DFT results

Within r2SCAN, orthorhombic GeSi3O8 (space group Immm, No. 71) (under 8 GPa pressure) is found to have a calculated smallest direct gap of 5.184 eV.
monoclinic LaAgSeTe (space group P2_1/c, No. 14) (cell parameters taken from LaAgSTe) was studied in PBEsol, where its calculated smallest direct gap equals 0.520 eV.